First-principles data

RPBE gives the (11-20) surface of HgIn4As4Se (R3m) (remark: on (11−20), C next to In, O to As and In, at a higher saddle than the lowest, with the bond at 1.73 Å) a transition-state energy for splitting CO2 in RPBE of 2.35 eV.